formula, space group, theory, remark, enthalpy of mixing ΔH_mix from the Cm end members Si4CGe3 and Si4CSn3 [meV atom⁻¹]
monoclinic Si4CSnGe2, Cm, DFT-PBEsol, doubtful: the cell and its end members may not have kept one structure, 87.86